Calculated properties

According to transition-state theory on optB88-vdW//r²SCAN+rVV10 (no better than guessing on published processes), the initial uptake of HfCl4 after the inhibitor acetylacetone (enol) (100 Pa; a full layer wherever it stays) on pristine Cu(111) compared to a-TiO2 with a surface OH density of 4.1 per nm² (partial pressure of the precursor: 10 Pa) (remark: r2SCAN+rVV10 missed its lab check on sticking probabilities; first steps on ideal surfaces, not a film's selectivity; one patch of a glass that a learned potential made; the limits are for a further step that takes 1 s or no time; this approach missed its lab check on selectivity; uptake on Cu(111) may be too high) has a lower bound on the orders of magnitude by which uptake is faster on Cu(111) than on TiO2 at 150 °C of -8.1 and an upper limit of the common logarithm of the uptake rate on Cu(111) divided by that on TiO2, 150 °C of 0.0.